According to r2SCAN+rVV10, a shorted capacitor of polar (Pca21) Hf0.5Zr0.5O2 (001) between O-ended RuO2(100) electrodes (8 cation planes thick, ordered alloy, rutile RuO2 strained to fit the film, abrupt single-domain model, polarization counted from cubic fluorite, with 1/2 H added for each outermost cation at its top interface) (remark: not checked against measurements; an electrode reconstructed; sensitive to spin) has a Δ[(φ_n,top + φ_n,bottom)/2] between polarization states (up − down) of 0.36 eV.
At the TASK on r2SCAN+rVV10 geometries level, a polar Pca2_1 Hf0.5Zr0.5O2(001) slab between the Ta faces of two TaN(111) electrodes shorted together (8 cation planes thick, ordered alloy, rock-salt TaN strained to fit the film, abrupt single-domain model, polarization counted from cubic fluorite, with 1/2 F added for each outermost cation at its top interface) (remark: not checked against measurements; an electrode reconstructed) shows a Δ[(φ_n,top + φ_n,bottom)/2] between polarization states (up − down) of -0.79 eV.
At the PBEsol on r2SCAN+rVV10 geometries level, (0001)-oriented wurtzite Al0.67Sc0.33N between shorted (110)-oriented molybdenum electrodes (8 cation planes thick, ordered alloy with zigzag chains of the rarer cation, bcc Mo strained to fit the film, single domain, with Y in place of all the outermost cations at its top interface) (remark: not checked against measurements; an interface reacted; carriers spilled into the film in r2SCAN+rVV10, so barriers and fields reflect a pinned band edge, not the interface) shows a Δ[(φ_n,top + φ_n,bottom)/2] between polarization states (up − down) of 0.67 eV.
According to TASK on r2SCAN+rVV10 geometries, a polar Pca2_1 Hf0.5Zr0.5O2(001) slab between the Ti faces of two TiN(111) electrodes shorted together (8 cation planes thick, ordered alloy, rock-salt TiN strained to fit the film, abrupt single-domain model, polarization counted from cubic fluorite, with Ti in place of all the outermost cations at its top interface) (remark: not checked against measurements; sensitive to spin; electrons in the film probably pin an interface's barrier) has a Δ[(φ_n,top + φ_n,bottom)/2] between polarization states (up − down) of -0.15 eV.
According to LDA on r2SCAN+rVV10 geometries, a polar Pca2_1 HfO2(001) slab between the (110) faces of two molybdenum electrodes shorted together (8 cation planes thick, bcc Mo strained to fit the film, abrupt single-domain model, polarization counted from cubic fluorite, with 1/2 H added for each outermost cation at its top interface) (remark: not checked against measurements) has a Δ[(φ_n,top + φ_n,bottom)/2] between polarization states (up − down) of 0.00 eV and an excess energy of the P↑ state over the P↓ state of -0.17 J/m^2.